Calculated properties

formula, method, remark, result
amorphous Zr22.7La6.4Y3.9Al2.5O64.5, r2SCAN, a learned potential made the glass, low-frequency dielectric constant 23.4
a-Si0.68Y0.32O1.84, r2SCAN, a learned potential made the glass, low-frequency dielectric constant 8.06
amorphous In56Ge29W15 oxide, r2SCAN, a learned potential made the glass, low-frequency dielectric constant 14.5
amorphous Sn45In39Ga16 oxide, r2SCAN with HSE06's shift, a learned potential made the glass, n(633 nm) 2.060
a-Ga0.5Sn0.5O1.75, r2SCAN+rVV10, a learned potential made the glass, mass density (ρ) 6.061 g/cm³; Young's modulus (Y) 133 GPa; cation coordination number (mean) 5.34; average bond length d_avg 1.997 Å; formation energy E_f -1.85 eV per atom
a-Ge0.41As0.28Te0.15Se0.16, r2SCAN with HSE06's shift, a learned potential made the glass, n(1550 nm) 4.305
amorphous Al59Zr26Hf10Y5 oxynitride with 26% N, r2SCAN+rVV10, a learned potential made the glass, mass density (ρ) 4.767 g/cm³; Young's modulus (Y) 157 GPa; cation coordination number (mean) 5.09; average bond length d_avg 1.997 Å; formation energy E_f -2.87 eV per atom
a-Ge0.33Te0.2Se0.47, r2SCAN with HSE06's shift, "a learned potential made the glass; this method failed a lab check: Tauc gap, between like materials", theoretical E_Tauc 1.15 eV